According to SCAN, beta-cristobalite-type GeO2(110) surface in I-42d (7.2 Å film) has an ionization energy of 8.44 eV.